Crystal	Symmetry	Case	Theory	Static permittivity, as AMSET was given it	Polar phonon's effective energy [meV]
ordered Sn₀.₅Ge₀.₅Te	R3m	temperature: 600, bands: hse06, carriers: electrons, doping: 19	phonons at Γ and the response to a field (r²SCAN)	24.3	20
Br₂CeO	P6₃/mmc	-	phonons at Γ and the response to a field (r²SCAN+rVV10)	23.0	35
PbS5	P21/m	temperature: 300, bands: hse06, carriers: holes, doping: 19	phonons at Γ and the response to a field (r²SCAN+rVV10)	17.3	24
Cu₄Se₄Ti	R3m	temperature: 900, bands: hse06, carriers: electrons, doping: 19	phonons at Γ and the response to a field (r²SCAN)	11.9	17
Bi₈Co₉CuSn₂Zr₁₀	P-4	temperature: 900, bands: hse06, carriers: electrons, doping: 19	phonons at Γ and the response to a field (r²SCAN)	28.6	32
Ga₆LiSi	R-3m	temperature: 900, bands: hse06, carriers: holes, doping: 19	phonons at Γ and the response to a field (r²SCAN+rVV10)	24.3	22
Au₃Lu₃Sb₄	I-43d	temperature: 600, bands: hse06, carriers: holes, doping: 19	phonons at Γ and the response to a field (r²SCAN+rVV10)	32.0	12
AgCd₂Te₄Tl	Pmn2₁	temperature: 300, bands: hse06, carriers: electrons, doping: 19	phonons at Γ and the response to a field (r²SCAN+rVV10)	13.7	17
In₄S₃	C2/m	temperature: 600, bands: hse06, carriers: holes, doping: 19	phonons at Γ and the response to a field (r²SCAN)	20.6	15
AlAuTi	F-43m	temperature: 300, bands: hse06, carriers: holes, doping: 19	phonons at Γ and the response to a field (r²SCAN)	26.4	31
Al₂As₄SnZn	I-4	temperature: 300, bands: hse06, carriers: electrons, doping: 19	phonons at Γ and the response to a field (r²SCAN)	12.3	35
B₂O₃-II	-	temperature: 300, bands: hse06, carriers: electrons, doping: 19	phonons at Γ and the response to a field (r²SCAN)	6.2	137
BeCu₂SnTe₄	I-4	-	phonons at Γ and the response to a field (r²SCAN+rVV10)	14.7	23
ordered Mg₀.₅Cd₀.₅Sb₂	F222	temperature: 300, bands: hse06, carriers: holes, doping: 19	phonons at Γ and the response to a field (r²SCAN+rVV10)	20.3	13
ordered Hg₀.₂₅Cd₀.₇₅Se₂	R-3	temperature: 600, bands: hse06, carriers: electrons, doping: 19	phonons at Γ and the response to a field (r²SCAN+rVV10)	20.9	12
As₂I₂SnZn₂	P-4m2	temperature: 600, bands: hse06, carriers: electrons, doping: 19	phonons at Γ and the response to a field (r²SCAN+rVV10)	9.5	16